elementary step MoNBr* → MoBr* + N* over Mo/N-terminated β-Mo2N(001) | rev-vdW-DF2 (remark: the surface itself rearranges) | Mo-N distance in the transition state (breaking bond): 2.80 Å | magnitude of the transition state's imaginary frequency (rigid slab): 69 cm-1 | net Bader charge on the adsorbate in the transition state: -1.07 e | zero-point correction to the forward barrier: -0.04 eV